Simulation summary

| Crystal | System | Theory | Remark | Result |
|---|---|---|---|---|
| amorphous SiO2 surface with 4.1 OH groups per nm² | band of the symmetric C-H stretch of CH3 bonded to O (2 modes per cell) at the reacting site after the step O-H* + Si(nPr)(OMe)3 → O-Si(nPr)(OMe)2* + MeOH, cell area 1.5 nm² | r2SCAN+rVV10 | one small patch, and a learned potential made the glass; the product may have lower forms | bond length averaged over the stretching bonds 1.093 Å; bond-parallel Cartesian force constant k∥ between the two bonded atoms 30.0 eV/Å² |
| Si(100)-(2×1), with one NH2 and one H on each dimer, and every NH2 on the same side of the row | band of the antisymmetric N-H stretch of NH2 bonded to Si (the higher in wavenumber of 2 such; one mode per cell) at the reacting site after the step N-H* + MoO2Cl2 → N-MoO2Cl* + HCl, 1.2 nm² cell | rev-vdW-DF2 | the product may have lower forms | bond length averaged over the stretching bonds 1.022 Å |